DFT results

LAK gives ZrTa2Mo (P2/m, monoclinic) (10 GPa) a N(E) within ~0.2 eV of EF of 0.952 states/eV per atom and a mean carrier speed at the Fermi energy of 3.980 10⁵ m/s.

PBE+U predicts that Pb2SbVO6 (Amm2, orthorhombic) (uniaxial [010] strain of +2%) (remark: doubtful: the cells may be in different spin or electronic states, so their differences needn't come from the stated change) has a N(E) within ~0.2 eV of EF of 0.188 states/eV per atom, a spin polarization near the Fermi level of 75.46 % and a maximum local spin moment of 1.610 Bohr magnetons.